Relaxed structures from a DFT study of a neutral N atom on As's site in clean InAs(110)

They can include metastable forms and reference structures, such as a clean host or a free molecule. Learned potentials proposed many of the starting structures, and made any amorphous part.

A slab (As53H12In54N), relaxed in r2SCAN+rVV10 with the first 24 atoms held:
120
Lattice="12.9031 0 0 0 12.1652 0 0 0 32.5" pbc="T T F"
H 0 1.01 6
H 4.301 1.01 6
H 8.602 1.01 6
H 0 7.093 6
H 4.301 7.093 6
H 8.602 7.093 6
H 2.151 3.679 6.18
H 6.452 3.679 6.18
H 10.753 3.679 6.18
H 2.151 9.761 6.18
H 6.452 9.761 6.18
H 10.753 9.761 6.18
In 0 0 7.429
In 4.301 0 7.429
In 8.602 0 7.429
As 2.151 4.562 7.429
As 6.452 4.562 7.429
As 10.753 4.562 7.429
In 0 6.083 7.429
In 4.301 6.083 7.429
In 8.602 6.083 7.429
As 2.151 10.645 7.429
As 6.452 10.645 7.429
As 10.753 10.645 7.429
In 2.151 2.936 9.516
In 6.452 2.937 9.52
In 10.752 2.937 9.52
In 2.151 9.021 9.52
In 6.452 9.021 9.521
In 10.752 9.021 9.521
As -0.001 1.416 9.617
As 4.302 1.416 9.617
As 8.602 1.416 9.617
As 0 7.5 9.615
As 4.302 7.5 9.616
As 8.602 7.499 9.617
As 2.15 4.448 11.684
As 6.452 4.446 11.693
As 10.752 4.446 11.693
In -0.001 5.965 11.744
In 4.302 5.965 11.744
In 8.602 5.965 11.748
As 2.151 10.529 11.692
As 6.453 10.527 11.696
As 10.752 10.527 11.696
In 4.303 12.047 11.747
In 8.602 12.048 11.748
In 12.902 12.047 11.747
In 2.15 2.93 13.84
As 4.303 1.413 13.88
As 8.602 1.413 13.882
As 12.901 1.413 13.88
In 6.453 2.935 13.857
In 10.752 2.935 13.857
As 4.302 7.495 13.879
As 8.602 7.494 13.884
As 12.902 7.495 13.879
In 2.15 9.014 13.852
In 6.453 9.015 13.859
In 10.751 9.015 13.859
As 2.151 4.448 15.995
As 6.456 4.446 16.022
As 10.749 4.446 16.022
In 4.304 5.965 16.017
In 8.602 5.974 16.031
In 12.901 5.965 16.018
As 2.15 10.531 16.011
As 6.455 10.526 16.024
As 10.749 10.526 16.024
In 4.305 12.046 16.018
In 12.899 12.046 16.019
In 8.602 12.051 16.022
In 2.151 2.932 18.149
As 4.305 1.413 18.155
As 8.602 1.405 18.171
As 12.899 1.414 18.155
In 6.454 2.935 18.189
In 10.749 2.935 18.189
As 4.303 7.504 18.151
As 8.602 7.504 18.175
As 12.901 7.505 18.151
In 2.151 9.023 18.175
In 6.45 9.028 18.201
In 10.754 9.028 18.201
As 2.15 4.424 20.303
In 0.016 5.98 20.282
In 4.285 5.98 20.283
In 8.602 5.96 20.3
As 2.15 10.528 20.338
In 8.602 12.028 20.299
In 0.003 12.061 20.296
In 4.297 12.061 20.296
As 6.441 4.439 20.352
As 10.763 4.439 20.352
As 6.44 10.503 20.391
As 10.765 10.503 20.391
As 8.602 1.425 22.447
As 0.015 1.433 22.469
As 4.285 1.433 22.469
As 0.03 7.483 22.468
As 4.271 7.483 22.469
As 8.602 7.477 22.476
In 2.15 9.044 22.543
In 6.445 2.943 22.556
In 10.758 2.943 22.557
In 2.15 2.984 22.557
In 6.438 8.994 22.609
In 10.766 8.993 22.609
In 0.246 5.38 24.038
In 4.056 5.379 24.038
N 2.151 4.495 24.067
In 8.602 11.612 24.146
In 8.602 5.495 24.191
In 0.001 11.607 24.154
In 4.301 11.607 24.154
As 6.333 4.24 24.863
As 10.871 4.241 24.862
As 2.151 10.321 24.876
As 6.453 10.336 24.899
As 10.751 10.335 24.899

A slab (As53H12In54N), relaxed in r2SCAN+rVV10 with the first 24 atoms held:
120
Lattice="12.9031 0 0 0 12.1652 0 0 0 32.5" pbc="T T F"
H 0 1.01 6
H 4.301 1.01 6
H 8.602 1.01 6
H 0 7.093 6
H 4.301 7.093 6
H 8.602 7.093 6
H 2.151 3.679 6.18
H 6.452 3.679 6.18
H 10.753 3.679 6.18
H 2.151 9.761 6.18
H 6.452 9.761 6.18
H 10.753 9.761 6.18
In 0 0 7.429
In 4.301 0 7.429
In 8.602 0 7.429
As 2.151 4.562 7.429
As 6.452 4.562 7.429
As 10.753 4.562 7.429
In 0 6.083 7.429
In 4.301 6.083 7.429
In 8.602 6.083 7.429
As 2.151 10.645 7.429
As 6.452 10.645 7.429
As 10.753 10.645 7.429
In 2.151 2.939 9.521
In 6.451 2.939 9.521
In 10.752 2.936 9.52
In 2.152 9.018 9.516
In 6.45 9.018 9.516
In 10.753 9.021 9.52
As 0.001 1.416 9.618
As 4.301 1.417 9.616
As 8.601 1.416 9.618
As -0.001 7.5 9.614
As 4.301 7.495 9.621
As 8.603 7.5 9.614
As 2.149 4.449 11.693
As 6.453 4.449 11.693
As 10.753 4.443 11.692
In 8.605 5.966 11.743
In 12.9 5.966 11.743
As 2.15 10.525 11.687
As 6.452 10.525 11.687
As 10.753 10.532 11.69
In 4.301 12.044 11.743
In 4.301 5.966 11.758
In 0.002 12.048 11.75
In 8.6 12.048 11.751
In 2.148 9.006 13.843
In 6.454 9.006 13.843
As 0.001 1.414 13.885
As 4.301 1.414 13.872
As 8.601 1.414 13.885
In 2.151 2.933 13.853
In 6.451 2.933 13.853
In 10.753 2.932 13.855
As 4.301 7.489 13.902
As 8.611 7.494 13.878
As 12.894 7.494 13.878
In 10.753 9.03 13.858
As 2.145 4.446 16.015
As 6.457 4.446 16.015
As 10.753 4.412 16.039
In 4.301 5.954 16.048
In 8.616 5.957 16.012
In 12.89 5.957 16.012
As 2.148 10.536 15.99
As 6.454 10.536 15.99
As 10.753 10.549 16.02
In 0.008 12.066 16.037
In 4.301 12.052 16.011
In 8.594 12.066 16.037
As 4.301 1.425 18.145
As 8.606 7.486 18.145
As 12.899 7.486 18.145
In 2.142 9.026 18.143
In 6.46 9.026 18.143
As 0.045 1.41 18.2
As 8.557 1.41 18.2
In 10.752 2.88 18.205
In 2.178 2.981 18.208
In 6.423 2.98 18.207
As 4.301 7.52 18.173
In 10.752 9.015 18.168
In 8.615 5.921 20.259
In 12.89 5.921 20.259
As 2.198 10.453 20.346
As 6.404 10.453 20.346
As 10.753 10.542 20.318
In 0.045 12.025 20.331
In 4.301 12.048 20.261
In 8.557 12.025 20.331
As 10.753 4.367 20.371
As 2.208 4.493 20.376
As 6.394 4.493 20.375
In 4.301 6.178 20.425
N 4.301 7.491 22.247
As 0.069 7.524 22.349
As 8.532 7.524 22.349
As 4.301 1.415 22.444
In 2.465 8.77 22.426
In 6.137 8.77 22.426
As 0.047 1.388 22.51
As 8.555 1.389 22.51
In 10.752 9 22.476
In 10.752 2.876 22.607
In 2.174 2.989 22.585
In 6.427 2.989 22.585
In 4.301 5.911 23.746
In 8.621 5.572 24.058
In 12.884 5.572 24.057
In 0.056 11.427 24.052
In 8.546 11.427 24.052
In 4.301 11.536 24.058
As 2.278 4.54 24.737
As 6.324 4.54 24.737
As 2.234 10.11 24.727
As 6.368 10.11 24.727
As 10.752 10.24 24.815
As 10.753 4.292 24.856

A slab (As53H12In54N), relaxed in r2SCAN+rVV10 with the first 24 atoms held:
120
Lattice="12.9031 0 0 0 12.1652 0 0 0 32.5" pbc="T T F"
H 0 1.01 6
H 4.301 1.01 6
H 8.602 1.01 6
H 0 7.093 6
H 4.301 7.093 6
H 8.602 7.093 6
H 2.151 3.679 6.18
H 6.452 3.679 6.18
H 10.753 3.679 6.18
H 2.151 9.761 6.18
H 6.452 9.761 6.18
H 10.753 9.761 6.18
In 0 0 7.429
In 4.301 0 7.429
In 8.602 0 7.429
As 2.151 4.562 7.429
As 6.452 4.562 7.429
As 10.753 4.562 7.429
In 0 6.083 7.429
In 4.301 6.083 7.429
In 8.602 6.083 7.429
As 2.151 10.645 7.429
As 6.452 10.645 7.429
As 10.753 10.645 7.429
In 2.15 2.946 9.535
In 6.454 2.941 9.521
In 10.75 2.941 9.521
In 2.151 9.016 9.516
In 6.449 9.018 9.519
In 10.755 9.019 9.52
As 0 1.423 9.613
As 4.301 1.423 9.613
As 8.602 1.417 9.615
As 0.001 7.495 9.616
As 4.3 7.494 9.617
As 8.602 7.502 9.614
As 2.15 4.437 11.73
As 6.46 4.446 11.696
As 10.745 4.446 11.696
In -0.001 5.958 11.744
In 4.301 5.956 11.744
As 2.151 10.531 11.682
As 6.449 10.531 11.689
As 10.756 10.531 11.689
In 0.003 12.049 11.737
In 4.299 12.05 11.738
In 8.602 12.044 11.74
In 8.602 5.98 11.751
In 2.15 9.023 13.843
As 4.304 1.414 13.872
As 8.602 1.382 13.89
As 12.901 1.413 13.871
In 2.15 2.926 13.91
In 6.462 2.922 13.852
In 10.743 2.922 13.851
As 0.001 7.502 13.865
As 4.3 7.503 13.865
As 8.602 7.522 13.881
In 6.44 9.035 13.861
In 10.764 9.035 13.861
As 6.447 4.44 16.002
As 10.758 4.44 16.002
In 8.603 5.949 15.987
In 0.01 5.963 15.989
In 4.292 5.964 15.988
As 2.15 10.536 16.007
As 6.408 10.524 16.046
As 10.796 10.524 16.046
In 8.602 12 16.027
In 0.03 12.096 16.037
In 4.271 12.096 16.036
As 2.151 4.441 16.089
As 8.602 1.411 18.128
As 8.602 7.478 18.121
In 2.152 9 18.148
As 0.062 1.501 18.167
As 4.24 1.501 18.167
In 6.45 2.929 18.172
In 10.754 2.929 18.172
As 0.052 7.412 18.173
As 4.25 7.412 18.173
In 6.416 8.947 18.178
In 10.788 8.947 18.178
In 2.151 3.151 18.429
N 2.151 4.465 20.235
In 0.298 5.749 20.228
In 4.003 5.749 20.229
In 4.309 12.041 20.218
In 8.603 12.032 20.243
In 12.896 12.041 20.217
As 6.377 4.455 20.313
As 10.827 4.455 20.313
In 8.603 5.964 20.257
As 2.151 10.508 20.308
As 6.448 10.499 20.293
As 10.757 10.498 20.293
In 2.15 3.186 22.089
As 0.057 1.52 22.283
As 4.244 1.52 22.284
As 0.056 7.431 22.315
As 4.245 7.431 22.316
As 8.602 1.417 22.393
As 8.602 7.498 22.416
In 6.451 2.946 22.501
In 10.753 2.945 22.501
In 2.15 9.025 22.533
In 6.404 8.98 22.471
In 10.8 8.979 22.472
In 8.603 11.559 24.037
In 0.05 11.712 23.996
In 4.252 11.711 23.995
In 4.318 5.517 24.071
In 8.603 5.51 24.105
In 12.888 5.517 24.07
As 2.151 4.161 24.564
As 6.38 10.367 24.737
As 10.825 10.367 24.737
As 6.452 4.228 24.834
As 10.754 4.228 24.834
As 2.151 10.398 24.8

A slab (As53H12In54N), relaxed in r2SCAN+rVV10 with the first 24 atoms held:
120
Lattice="12.9031 0 0 0 12.1652 0 0 0 32.5" pbc="T T F"
H 0 1.01 6
H 4.301 1.01 6
H 8.602 1.01 6
H 0 7.093 6
H 4.301 7.093 6
H 8.602 7.093 6
H 2.151 3.679 6.18
H 6.452 3.679 6.18
H 10.753 3.679 6.18
H 2.151 9.761 6.18
H 6.452 9.761 6.18
H 10.753 9.761 6.18
In 0 0 7.429
In 4.301 0 7.429
In 8.602 0 7.429
As 2.151 4.562 7.429
As 6.452 4.562 7.429
As 10.753 4.562 7.429
In 0 6.083 7.429
In 4.301 6.083 7.429
In 8.602 6.083 7.429
As 2.151 10.645 7.429
As 6.452 10.645 7.429
As 10.753 10.645 7.429
In 2.153 2.938 9.519
In 6.449 2.938 9.519
In 10.752 2.935 9.515
In 2.153 9.011 9.514
In 6.449 9.01 9.514
In 10.752 9.028 9.524
As 0.002 1.42 9.612
As 4.301 1.419 9.61
As 8.599 1.419 9.613
As 4.301 7.484 9.641
As 8.607 7.497 9.617
As 12.898 7.497 9.617
As 2.149 4.447 11.69
As 6.453 4.447 11.69
As 10.753 4.414 11.702
In 8.612 5.952 11.741
In 12.893 5.952 11.74
As 2.153 10.531 11.676
As 6.45 10.531 11.676
As 10.753 10.553 11.688
In 0.013 12.063 11.749
In 4.301 12.051 11.734
In 8.589 12.063 11.75
In 4.301 5.959 11.797
In 2.16 9.009 13.824
In 6.442 9.01 13.825
In 10.753 8.998 13.818
As 0.047 1.404 13.904
As 4.301 1.417 13.866
As 8.556 1.404 13.905
In 10.753 2.875 13.858
In 2.181 2.978 13.877
In 6.42 2.979 13.877
As 0.004 7.489 13.86
As 8.598 7.49 13.86
As 4.301 7.489 13.951
As 10.753 4.431 15.982
As 2.213 4.533 16.031
As 6.389 4.533 16.031
In 8.604 5.952 15.998
In 12.902 5.952 15.998
As 2.205 10.434 16.035
As 6.397 10.435 16.036
As 10.753 10.511 15.976
In 0.041 11.975 16.011
In 4.301 12.024 15.976
In 8.561 11.974 16.011
In 4.301 6.19 16.272
As 0.015 1.4 18.094
As 4.301 1.408 18.098
As 8.588 1.399 18.093
In 2.153 2.936 18.123
In 6.449 2.936 18.123
In 10.753 2.903 18.128
As 0.077 7.515 18.101
N 4.301 7.492 18.089
As 8.525 7.515 18.101
In 2.456 8.78 18.122
In 6.146 8.78 18.122
In 10.753 8.999 18.132
In 4.301 6.178 19.89
As 2.214 4.525 20.213
As 6.389 4.525 20.212
In 8.605 5.962 20.205
In 12.901 5.962 20.205
As 2.204 10.415 20.221
As 6.399 10.415 20.22
In 0.043 11.971 20.167
In 4.301 12.02 20.209
In 8.56 11.971 20.167
As 10.753 4.424 20.274
As 10.753 10.495 20.293
As 4.301 7.513 22.2
As 0.048 1.425 22.284
As 4.301 1.424 22.337
As 8.554 1.424 22.284
In 2.183 3 22.427
In 6.418 3 22.427
As 8.603 7.499 22.373
As 12.902 7.499 22.373
In 10.752 2.898 22.453
In 2.159 9.027 22.492
In 6.442 9.028 22.491
In 10.752 9.025 22.521
In 4.301 5.547 23.928
In 8.611 5.501 24.042
In 12.894 5.501 24.042
In 0.022 11.649 24.027
In 8.579 11.648 24.027
In 4.301 11.627 24.052
As 10.753 4.193 24.772
As 2.178 4.267 24.755
As 6.425 4.267 24.755
As 2.153 10.345 24.792
As 6.45 10.345 24.792
As 10.752 10.409 24.785

A slab (As53H12In54N), relaxed in r2SCAN+rVV10 with the first 24 atoms held:
120
Lattice="12.9031 0 0 0 12.1652 0 0 0 32.5" pbc="T T F"
H 0 1.01 6
H 4.301 1.01 6
H 8.602 1.01 6
H 0 7.093 6
H 4.301 7.093 6
H 8.602 7.093 6
H 2.151 3.679 6.18
H 6.452 3.679 6.18
H 10.753 3.679 6.18
H 2.151 9.761 6.18
H 6.452 9.761 6.18
H 10.753 9.761 6.18
In 0 0 7.429
In 4.301 0 7.429
In 8.602 0 7.429
As 2.151 4.562 7.429
As 6.452 4.562 7.429
As 10.753 4.562 7.429
In 0 6.083 7.429
In 4.301 6.083 7.429
In 8.602 6.083 7.429
As 2.151 10.645 7.429
As 6.452 10.645 7.429
As 10.753 10.645 7.429
In 10.752 2.898 9.507
In 2.18 2.973 9.543
In 6.422 2.973 9.543
In 2.167 9.01 9.501
In 6.436 9.01 9.501
In 10.752 8.996 9.495
As 0.038 1.407 9.631
As 4.301 1.417 9.612
As 8.564 1.407 9.631
As 0.007 7.495 9.607
As 8.595 7.495 9.607
As 4.301 7.481 9.658
As 10.753 4.429 11.657
As 2.212 4.527 11.704
As 6.39 4.527 11.705
In 8.604 5.945 11.727
In 12.901 5.945 11.727
As 2.205 10.434 11.716
As 6.397 10.435 11.716
As 10.753 10.517 11.651
In 0.042 11.977 11.734
In 4.301 12.022 11.715
In 8.561 11.977 11.734
In 4.301 6.178 11.977
As 0.017 1.396 13.818
As 4.301 1.408 13.828
As 8.585 1.397 13.818
In 2.153 2.934 13.797
In 6.448 2.934 13.797
In 10.753 2.894 13.797
As 0.076 7.51 13.822
N 4.301 7.483 13.793
As 8.526 7.511 13.822
In 2.454 8.772 13.795
In 6.147 8.772 13.795
In 10.753 8.995 13.797
In 4.301 6.184 15.616
As 10.753 4.431 15.936
As 2.213 4.535 15.883
As 6.39 4.535 15.883
In 8.605 5.954 15.926
In 12.901 5.953 15.927
As 2.206 10.429 15.879
As 6.396 10.429 15.88
As 10.753 10.51 15.947
In 0.043 11.971 15.901
In 4.301 12.02 15.946
In 8.559 11.971 15.901
As 4.301 7.491 17.936
As 0.046 1.407 18.004
As 8.556 1.407 18.004
In 2.182 2.981 18.041
In 6.42 2.981 18.041
As 4.301 1.419 18.052
In 10.752 2.879 18.066
As 0.004 7.492 18.062
As 8.598 7.491 18.063
In 2.161 9.012 18.097
In 6.441 9.012 18.097
In 10.752 9.002 18.112
In 4.301 5.951 20.078
As 2.149 4.428 20.238
As 6.453 4.428 20.238
As 10.753 4.393 20.235
In 8.613 5.951 20.177
In 12.892 5.951 20.177
As 2.151 10.524 20.248
As 6.451 10.524 20.248
As 10.753 10.55 20.242
In 0.014 12.075 20.163
In 4.301 12.061 20.188
In 8.588 12.074 20.163
As 4.301 7.508 22.237
As 0.005 1.428 22.335
As 8.596 1.427 22.335
As 8.611 7.51 22.321
As 12.893 7.51 22.321
As 4.301 1.423 22.35
In 10.752 2.949 22.477
In 2.155 2.957 22.468
In 6.447 2.957 22.468
In 2.151 9.027 22.453
In 6.451 9.028 22.453
In 10.752 9.054 22.457
In 8.607 5.546 24.031
In 12.899 5.545 24.031
In 4.301 5.56 23.976
In 0.006 11.611 24.03
In 4.301 11.602 24.039
In 8.596 11.611 24.031
As 2.162 4.287 24.762
As 6.441 4.286 24.763
As 10.753 4.263 24.781
As 2.151 10.318 24.771
As 6.452 10.318 24.771
As 10.753 10.342 24.776
